Computed values

compound  system  method  remark  result
hydroxyl-covered wurtzite-type ZnO(0001) bearing 5.6 bridge-bonded OH groups per square nanometer  Sn atom (in Br3Sn; bonded to 3 Br, and to 2 O of the surface) of the adsorbed product of the step O-H* + SnBr4 → O-SnBr3* + HBr, surface coverage 0.92 nm⁻²  r²SCAN on r²SCAN+rVV10 geometries  the slab has an unscreened polarization field; the product may have lower forms; less sure, as electrons probably drifted into a level that the hole pulls down  QTAIM charge of Sn in the presence of the core hole, including the hole's charge 2.17 e; adsorbate Bader electron gain in the core-hole state (overstates charge transfer) 0.42
Co atom dissolved interstitially in amorphous Ta3N5  charge q = +1, EF − E_VBM = Eg/2, mean of the per-cell minimum-energy sites  PBEsol on r²SCAN geometries  not checked against measurements; a learned potential made the glass; the glass settled further in some cells  dissolution energy relative to bulk Co -0.43 eV; insertion energy relative to an isolated Co atom -6.25 eV
subsurface sulfur occupying an interstitial position in Si-terminated NiSi2(111)  S in its lowest-energy position at depths up to 2.58 Å, 2.0 atoms nm⁻²  r²SCAN+rVV10 on rescaled rev-vdW-DF2 geometries  the same calculation in rev-vdW-DF2 missed its lab check on pure metals; a host atom moved far off its site; metastable, as a structure with a displaced host atom lies lower  E_abs(S) relative to gas-phase H2S minus H2 (negative = energetically favorable) 3.50 eV; energy referenced to sulfur adsorbed on the surface 4.46 eV
F2 on a fluorinated bixbyite In2O3(111) slab with 3.4 F in bridging sites per nm²  coverage 0.56 per nm², reacted: split into 2 × F (on In), 1 F-F bond opened  r²SCAN+rVV10  not checked against measurements; other products may be lower  ΔE_ads, reactive, from the gas phase (exothermic < 0) -3.53 eV
gas-phase ligand exchange Mo((CH3)3CN)2(N(CH3)2)2 + SiH2Cl2 → MoH((CH3)3CN)2(N(CH3)2) + SiHCl2N(CH3)2  -  r²SCAN-D4//ωB97X-D3(BJ)  not checked against measurements  heat of reaction ΔH at 298 K -14.0 kJ/mol
transition state of the gas-phase ligand exchange Zr(N(CH3)2)4 + Si2H6 → ZrH(N(CH3)2)3 + CH3N(CH3)SiH2SiH3  on the singlet surface  ωB97X-D3(BJ)  -  Si-N distance (forming bond) 1.96 Å; MBO of the forming Si–N bond 0.64
BP (space group F-43m) doped with 6.7×10²⁰ cm⁻³ Si occupying 1.56% of the B sublattice  periodically repeated neutral dopants, lattice constants fixed at the undoped r2SCAN values, no SOC  TASK on r²SCAN geometries  the same calculation in HSE06 missed its lab check  theoretical Eg(charged) − Eg(neutral) for the undoped host with as many extra electrons in jellium -0.010 eV; optical effective mass for the same electron doping modelled by a uniform neutralising background instead of dopants 0.352 m0; unscreened plasma energy ħω_p of the undoped host at the same electron density in jellium 1.62 eV
the reaction HfCl* → Hf* + Cl* on Hf/N-terminated HfN(100)  -  r²SCAN+rVV10//rev-vdW-DF2  the same calculation in rev-vdW-DF2 missed its lab check  activation energy from the adsorbed reactant 0.81 eV
bare ruthenium (0001) substrate  band of the symmetric N-C stretch of CH3 bonded to N (one mode per cell) at the reacting site before the step NMe2* → MeN=CH2* + H* (earlier: NMe2 is adsorbed alone), lateral cell size 1.0 nm²  DFT-PBEsol  not checked against measurements  infrared intensity I⊥ (per cell, field perpendicular to the surface plane) 3.8 km/mol
Ti_Cu substitutional defect at the coincidence interface of θ-CuAl2(001) terminated by Al and two graphene layers  one solute atom per 1.08 nm², matched at 3:20 surface cells, rotated by 15°, graphene strained by 3.5% and -0.4%  RPBE+D4  not checked against measurements; an idealized interface, with no sites tried inside the graphene; may depend strongly on the coverage; its dispersion energy is unsure; its electronic state is unsure  impurity segregation energy at the most favourable site with respect to a substitutional lattice site in bulk CuAl2 (negative = exothermic) -0.65 eV
interface-adjacent O vacancy for o-Hf0.5Zr0.5O2(100) on a-Al2O3  0.8 Å into the orthorhombic Hf0.5Zr0.5O2 from interface 1, total charge 0, reaction: the O vacancy + H2 → 2 H on its cations  r²SCAN + harmonic transition-state theory  one path at one site in one model; the bonds that change differ from those named; a carrier stays in the bands, so the reacting atoms have another charge; only H's modes are counted; no tunnelling; not checked against measurements  hydrogen/deuterium rate ratio of the back reaction at 125 °C 3.5; hydrogen/deuterium rate ratio of the back reaction at 400 °C 2.2
shorted Hf0.5Zr0.5O2-based FeCAP (Pca21 phase, (111) orientation) with Pt(111) electrodes  6 cation planes thick, ordered alloy, fcc Pt strained to fit the film, abrupt single-domain model, polarization counted from cubic fluorite, with 1/2 O removed and 1/2 N added for each outermost cation at its top interface, polarized toward the top interface  LDA on r²SCAN+rVV10 geometries  not checked against measurements; an electrode reconstructed; an energy is sensitive to the k-mesh; an electrode reconstructed in the reference capacitor; includes any change in the interface's reconstruction  energy change from the stoichiometric interface (relative to O2 and N2 at 0 K, uncorrected) 3.30 eV per O replaced